FeLaSi2 in Cmcm, substitutional arsenic impurity at the silicon site (5-fold site), 1 in every 16 substituted
functional: hybrid DFT (HSE06)
remark: doubtful: it includes the strain energy of another functional's geometry
substitutional energy: -0.3 eV

ordered In0.375Ga0.625Se in P3m1, neutral selenium vacancy (site 8 of 8), 64-site supercell
functional: DFT (LDA)
calculated widest gap in the density of states around EF: 0.329 eV
calculated gap between the highest occupied and lowest unoccupied levels: 0.329 eV

CuO3Sr2 in Immm, substitutional selenium impurity at the oxygen site (next to 2 Cu), 1 in every 15 substituted
functional: DFT (r2SCAN)
length of lattice vector a: 3.651 Å
cell length b: 4.085 Å
cell length c: 12.61 Å
⟨dNN⟩ (dopant site, 2-fold coordination): 2.332 Å
per-atom volume change ΔV/V0: 7.921 %

BaBS3 in P1, neutral S vacancy (site 1 of 6), 30-atom cell
functional: DD-RSH-CAM
calculated widest gap in the density of states around EF: 3.296 eV
calculated gap between the highest occupied and lowest unoccupied levels: 3.296 eV

CdS2Te2Zn3 in P3m1, substitutional selenium impurity at the tellurium site (site 1 of 2), 1 in every 8 substituted
functional: hybrid DFT (HSE06)
calculated widest gap in the density of states around EF: 1.363 eV
calculated gap between the highest occupied and lowest unoccupied levels: 1.363 eV

Ga3Al5Sb8 in R3m, Si substituting for Ga (site 2 of 3), 16.7% Si
functional: r2SCAN+D3(BJ)
calculated gap between the highest occupied and lowest unoccupied levels: 0.000 eV

PdTe5 in P2/m
functional: DFT-PBEsol
density of states within about 0.4 eV of the Fermi energy: 0.452 states/eV per atom

ordered Ge0.4375Si0.5625 in Cm, neutral silicon vacancy (site 4 of 9), germanium-rich, 48 atoms/cell
functional: vdW-DF2
remark: doubtful: it includes the strain energy of another functional's geometry
E_f: 2.8 eV

FrHPo in Amm2, (010) surface, 6.2 Å film
functional: hybrid DFT (HSE06)
surface energy σ: 0.1 J m-2

Ga2N3Ti5 in R-3m, substitutional hafnium impurity at the titanium site (site 1 of 3), x_Hf = 20%
functional: DFT (r2SCAN)
density of states within about 0.4 eV of the Fermi energy: 0.434 states/eV per atom

Ag5Ca6Ir in Cmmm, (010)-oriented surface, slab thickness = 7.6 Å
functional: DFT (r2SCAN)
surface energy σ: 0.6 J m-2

Pb3Se4Sn, (110) surface slab, ~12 Å thick ({100} of the parent cubic lattice), outermost Sn replaced by Ge
functional: DFT (r2SCAN)
electron affinity (EA): 3.3 eV

Ge4NiPt3Y2 in C222, substitutional aluminum impurity at the germanium site (site 2 of 3), 1 in every 12 substituted
functional: hybrid DFT (HSE06)
density of states within about 0.4 eV of the Fermi energy: 0.375 states/eV per atom

AlY2Zn2 in P4/mbm
functional: r2SCAN+SOC
remark: doubtful: it includes the strain energy of another functional's geometry
E_form: -0.4 eV atom⁻¹

Ba2FeO6Ta in Fm-3m
functional: HISS
remark: not the ground state
calculated widest gap in the density of states around EF: 3.817 eV
calculated gap between the highest occupied and lowest unoccupied levels: 3.817 eV
maximum spin magnetic moment on a single atom: 4.292 Bohr magnetons

Al7AsP6 in R3m, neutral aluminum vacancy (site 7 of 7), 56-site supercell
functional: PBEsol+D3(BJ)
remark: doubtful: the moment doesn't fit the electron count, so bands are partly filled on this k-mesh
total magnetic moment per cell: 1.223 Bohr magnetons
maximum spin magnetic moment on a single atom: 0.248 Bohr magnetons